Simulation summary

monoclinic ZrO2 (space group P21/c), Nb–C complex (Nb_Zr–C_O), charge 0, spin 1/2, on the O site with 4 Zr at a mean 2.21 Å, about C1 symmetry, nucleus: Zr with 6 O at 2.04 to 2.32 Å and 1 C at 2.27 Å, 2.27 Å from the atom with the most spin | DD-PBE0 on HSE06 geometries (remark: hardly checked against measurements for such a metal; this charge is never the stable one; the isotropic part lacks core polarization) | axial ⁹¹Zr hyperfine coupling b (A∥ = a + 2b) -5.33 MHz
HfZrO4 (space group Pc), Ta–Sc complex (Ta_Hf–Sc_Hf), polar orthorhombic phase, Hf and Zr in alternate (001) planes, charge +1, spin 1/2, about C1 symmetry, nucleus: Zr with 7 O at 2.02 to 2.27 Å, 2.27 Å from the atom with the most spin | PBEsol on HSE06 geometries (remark: the isotropic part lacks core polarization) | axial ⁹¹Zr hyperfine coupling b (A∥ = a + 2b) 0.45 MHz
sapphire (Al2O3), Zr–Zr complex (Zr_Al–Zr_Al), charge +1, spin 1/2, about D3 symmetry, nucleus: Zr with 6 O at 2.02 to 2.16 Å, part of the defect and with the most spin, mean of 2 alike | r2SCAN on HSE06 geometries (remark: hardly checked against measurements for such a metal; the orbital term is left out, and may be large; the isotropic part lacks core polarization; in a test radical the isotropic part was over 25% off the all-electron value) | axial ⁹¹Zr hyperfine coupling b (A∥ = a + 2b) -7.77 MHz
wurtzite AlN (space group P63mc), Zr–S complex (Zr_Al–S_N), charge 0, spin 1, about C3v symmetry, nucleus: Zr with 4 N at 2.12 to 2.46 Å and 1 S at 2.43 Å, part of the defect and with the most spin | PBEsol on HSE06 geometries (remark: hardly checked against measurements for such a metal; the orbital term is left out, and may be large; the isotropic part lacks core polarization) | axial ⁹¹Zr hyperfine coupling b (A∥ = a + 2b) -7.24 MHz
zircon-type ZrSiO4, P–F complex (P_Si–F_O), charge -1, spin 1/2, about C1 symmetry, nucleus: Zr with 7 O at 2.14 to 2.33 Å and 1 F at 2.18 Å, with the most spin | r2SCAN on HSE06 geometries (remark: hardly checked against measurements for such a metal; this charge is never the stable one; the orbital term is left out, and may be large; the isotropic part lacks core polarization; in a test radical the isotropic part was over 25% off the all-electron value) | axial ⁹¹Zr hyperfine coupling b (A∥ = a + 2b) 9.75 MHz